Calculated properties

## Na3Cu3As2S6 [I-43m], (110) surface
r²SCAN results
ionization energy: 5.52 eV

## (1 0 0)-oriented BaPdSe4Sn surface [I4/mcm]
r²SCAN results
ionization energy: 5.55 eV

## (1 0 0)-oriented O5TaV surface [Pnma]
r2SCAN+rVV10 results
ionization energy: 8.56 eV

## (1 1 -1)-oriented Cu3O4Ti surface [P2/m]
r2SCAN+U+rVV10 results
ionization energy: 5.00 eV

## (1 1 0)-oriented Mg4O18Si7 surface [Cccm]
r²SCAN results
ionization energy: 6.09 eV

## (1 1 0)-oriented lanthanum cerate surface [Fd-3m]
r²SCAN results
ionization energy: 5.07 eV

## (0 1 1)-oriented magnesium orthoborate surface [Pnnm]
r²SCAN results
ionization energy: 6.63 eV

## (1 1 2)-oriented CuAu-type In0.5Ga0.5As surface
r²SCAN results
ionization energy: 5.11 eV

## (0 0 1)-oriented BFHO4V surface [P-1]
r2SCAN+U+rVV10 results
ionization energy: 7.84 eV

## (11-20)-oriented I4K6Pd surface [R-3c]
r2SCAN+rVV10 results
ionization energy: 2.64 eV

## (0 1 0)-oriented Cu2S3Si surface [Cmc2_1]
r²SCAN results
ionization energy: 4.45 eV

## MgSe2 [Pnnm], (101) surface
r²SCAN results
ionization energy: 5.66 eV